DFT results

DFT (r2SCAN) predicts that Sr2RhIr (No. 38) has an interband imaginary permittivity ε″ at 3 eV of 10 and an interband imaginary permittivity ε″ at 5 eV of 6.1.
r²SCAN+rVV10 gives BiTeS (No. 12) an interband imaginary permittivity ε″ at 0.5 eV of 0.09, an interband imaginary permittivity ε″ at 0.75 eV of 23, an interband imaginary permittivity ε″ at 1 eV of 18, an interband imaginary permittivity ε″ at 1.25 eV of 9.5, an interband imaginary permittivity ε″ at 1.5 eV of 8.3 and an interband imaginary permittivity ε″ at 2 eV of 7.5.
DFT (r2SCAN) gives MgAu6 (P4/mmm) an interband imaginary permittivity ε″ at 0.5 eV of 51, an interband imaginary permittivity ε″ at 0.75 eV of 23, an interband imaginary permittivity ε″ at 1 eV of 25, an interband imaginary permittivity ε″ at 1.25 eV of 29, an interband imaginary permittivity ε″ at 1.5 eV of 27 and an interband imaginary permittivity ε″ at 2 eV of 9.2.
DFT (r2SCAN) predicts that La4Co3Ga16 (No. 123) has an interband imaginary permittivity ε″ at 0.5 eV of 32, an interband imaginary permittivity ε″ at 0.75 eV of 33, an interband imaginary permittivity ε″ at 1 eV of 45, an interband imaginary permittivity ε″ at 1.25 eV of 42, an interband imaginary permittivity ε″ at 1.5 eV of 40 and an interband imaginary permittivity ε″ at 2 eV of 33.
DFT (r2SCAN) gives CuAgSn (No. 71) an interband imaginary permittivity ε″ at 0.5 eV of 133, an interband imaginary permittivity ε″ at 0.75 eV of 79, an interband imaginary permittivity ε″ at 1 eV of 48, an interband imaginary permittivity ε″ at 1.25 eV of 34, an interband imaginary permittivity ε″ at 1.5 eV of 20 and an interband imaginary permittivity ε″ at 2 eV of 8.6.
DFT (r2SCAN) predicts that Sc3Zn2Ga (P4/mmm) has an interband imaginary permittivity ε″ at 3 eV of 14 and an interband imaginary permittivity ε″ at 5 eV of 8.0.
DFT (r2SCAN) gives Ba2Ca3InAl5 (No. 187) an interband imaginary permittivity ε″ at 0.5 eV of 70, an interband imaginary permittivity ε″ at 0.75 eV of 53, an interband imaginary permittivity ε″ at 1 eV of 41, an interband imaginary permittivity ε″ at 1.25 eV of 25, an interband imaginary permittivity ε″ at 1.5 eV of 16 and an interband imaginary permittivity ε″ at 2 eV of 16.
DFT (r2SCAN) predicts that La2RhPtZn4 (No. 38) has an interband imaginary permittivity ε″ at 3 eV of 14 and an interband imaginary permittivity ε″ at 5 eV of 6.7.
DFT (r2SCAN) predicts that La2Au3Ga (Imm2) has an interband imaginary permittivity ε″ at 3 eV of 7.7 and an interband imaginary permittivity ε″ at 5 eV of 9.4.
r²SCAN+rVV10 predicts that Ba2C2At (No. 15) has an interband imaginary permittivity ε″ at 3 eV of 1.0 and an interband imaginary permittivity ε″ at 5 eV of 3.5.
DFT (r2SCAN) gives Nb3Mo2Ru (No. 65) an interband imaginary permittivity ε″ at 3 eV of 23 and an interband imaginary permittivity ε″ at 5 eV of 19.
DFT (r2SCAN) predicts that Ru4Al3Si (P4/mmm) has an interband imaginary permittivity ε″ at 0.5 eV of 32, an interband imaginary permittivity ε″ at 0.75 eV of 8.7, an interband imaginary permittivity ε″ at 1 eV of 4.1, an interband imaginary permittivity ε″ at 1.25 eV of 2.6, an interband imaginary permittivity ε″ at 1.5 eV of 1.9 and an interband imaginary permittivity ε″ at 2 eV of 3.2.
DFT (r2SCAN) predicts that MgSi2 (No. 166) has an interband imaginary permittivity ε″ at 3 eV of 23 and an interband imaginary permittivity ε″ at 5 eV of 9.1.
DFT (r2SCAN) gives LiCaPb (No. 187) an interband imaginary permittivity ε″ at 3 eV of 7.3 and an interband imaginary permittivity ε″ at 5 eV of 4.8.
DFT (r2SCAN) predicts that Sc3ZrCo2 (Pmc21) has an interband imaginary permittivity ε″ at 3 eV of 19 and an interband imaginary permittivity ε″ at 5 eV of 8.0.
DFT (r2SCAN) predicts that LaPdSi3 (No. 10) has an interband imaginary permittivity ε″ at 3 eV of 14 and an interband imaginary permittivity ε″ at 5 eV of 9.3.